Simulation summary

r2SCAN-D4//ωB97X-D3(BJ) run on gas-phase ion-pair formation e⁻ + Zr(CF3)(OMe)3 → Zr(OMe)3⁺ + CF3⁻ + e⁻ (remark: not checked against measurements) finished: reaction threshold energy from thermochemistry at 0 K = 7.39 eV